Computed values

## YMg (100)/LaCuO$_{2}$ (01$\bar{1}$2)
r²SCAN+rVV10 with HSE06 band edges results
remark: this method failed a lab check: a barrier's change between two metals on one substrate
barrier height Φ$_{Bn}$: 0.56 eV
barrier height Φ$_{Bp}$: 3.25 eV

## Ba$_{3}$SnO (110) grown on Ba$_{2}$BiSbO$_{6}$ (10$\bar{1}$4)
r²SCAN+rVV10 results
smallest cross-interface atomic separation: 2.44 Å
interface dipole barrier: -1.42 eV

## Ba$_{2}$ZrS$_{4}$ (001) grown on MgF$_{2}$ (110)
r²SCAN+rVV10 results
interface separation energy: 0.49 J m⁻²
smallest cross-interface atomic separation: 2.54 Å
interface dipole barrier: -1.05 eV

## Y$_{2}$O$_{3}$ (110) grown on AlInAs$_{2}$ (112) [zincblende (110)]
r²SCAN+rVV10 results
interface separation energy: 0.86 J m⁻²
smallest cross-interface atomic separation: 1.77 Å
interface dipole barrier: -1.89 eV